Task: estimate the B2GP-PLYP-D3(BJ)//ωB97X-D3(BJ) result for the gas-phase dissociative ionization e⁻ + SiCl3(NEtMe) → SiCl2(NEtMe) + Cl⁺ + 2 e⁻ (remark: not checked against measurements).
Answer: minimum energy thermochemically required for the reaction at 0 K 17.55 eV

Task: estimate the CCSD(T)//ωB97X-D3(BJ) result for dissociative electron ionisation of an isolated SnCl₂I molecule into SnClI⁺, atomic chlorine and 2 outgoing electrons (remark: not checked against measurements).
Answer: minimum energy thermochemically required for the reaction at 0 K 11.17 eV

Q: What does r2SCAN-D4//ωB97X-D3(BJ) give for the gas-phase DEA reaction CHF₂ + e⁻ → CF₂⁻ + H (remark: not checked against measurements)?
A: The minimum energy thermochemically required for the reaction at 0 K is 2.53 eV.

Q: What does r2SCAN-D4//ωB97X-D3(BJ) give for the gas-phase dissociative ionization e⁻ + Al(vinyl)2 → Al(vinyl) + C2H3⁺ + 2 e⁻ (remark: not checked against measurements)?
A: The minimum energy thermochemically required for the reaction at 0 K is 11.09 eV.